Computed values

Crystal	Space group	Case	observed	Functional	Formation energy [eV per atom]
B4MnTi3	Pm	no spin	-	DFT-r2SCAN	-0.8
Cd2Li2O3	C2/m	-	-	DFT-r2SCAN	-1.5
Fe2O5Sr2	Fmmm	-	Fe2O5Sr2 (Ima2): formation enthalpy = -509.6 kcal/mol (298 K)	DFT-HSE06	-2.3
N4SrTa2	Cmcm	-	-	DFT-r2SCAN	-1.3
YAl3N4	Cm	-	-	DFT-r2SCAN	-1.4
C3Hf2V	Immm	-	-	DFT-r2SCAN	-0.8
CuMnP2Se6	P1	-	-	r2SCAN+rVV10	-0.3
O3Sn2	R-3	-	-	DFT-HSE06	-1.5
AsBeNaO4	I-4	-	-	DFT-r2SCAN	-2.1
Fe7Zn	P4/mmm	-	-	DFT-r2SCAN	0.0
H5Li4Ru	I4/m	-	-	DFT-PBEsol	-0.4
CeMo6S8	R-3	-	-	r2SCAN+rVV10	-1.1
Li2MgGeTe4	I-4	-	-	DFT-r2SCAN	-0.7
Ag4K2S3	C2/m	-	-	DFT-HSE06	-0.6
GaGe5Mn6Sc	P-6m2	-	-	DFT-r2SCAN	-0.3
NiRh2Te4	C2/m	-	-	DFT-r2SCAN	-0.4